Simulation summary

We ran optB88-vdW//rev-vdW-DF2 on CH3OH* ⟶ CH3O* + H* at the Al-terminated (110) facet of γ-phase TiAl (remark: not checked against measurements) and found that its reaction energy relative to isolated adsorbed species, without coadsorbate interactions is -1.31 eV.

When an isolated pair of neutral N and Se atoms (lowest electronic state found, the interaction energy over the bare nuclei's repulsion) is calculated with scalar-relativistic r²SCAN (remark: not checked against measurements), the screening function at an interatomic distance of 0.9 Å is 0.0164, the screening function at an interatomic distance of 1 Å is 0.0100, the screening function at an interatomic distance of 1.1 Å is 0.00558, the screening function at an interatomic distance of 1.2 Å is 0.00255, the screening function at an interatomic distance of 1.3 Å is 0.000562 and the screening function at an interatomic distance of 1.4 Å is -0.000676.

When the product complex of the gas-phase ligand exchange MoO2Br2 + SiH(CH3)3 → MoH(O)2Br + SiBr(CH3)3 (singlet) is calculated with ωB97X-D3(BJ), the entropy relative to the separated reactants at 298 K and 1 bar is -155.6 J/(mol K) and the q_Hirshfeld (first reactant fragment) is -0.12 e.

We ran GGA-PBEsol on the band of the bend of OH bonded to Si (mixed with the Si-O stretch of OH bonded to Si; the higher in wavenumber of 2 such; one mode per cell) at the reacting site after the step O-H* + SiH2I2 → O-SiH2I* + HI on low-cristobalite SiO2(101) (single-silanol coverage: 4.9 nm⁻²) (lateral cell size 1.6 nm²) (remark: not checked against measurements; the product may have lower forms; rough, from few k-points) and found that its infrared band strength per cell, summed over the two in-plane axes is 95 km/mol.